Calculated properties

| crystal | symmetry | functional | calculated E_gap [eV] |
|---|---|---|---|
| monoclinic C6H10N8S2 | C2/c, #15 | r2SCAN+rVV10 | 4.03 |
| cubic CaMg13 | Fm-3c, #226 | r2SCAN | 0.00 |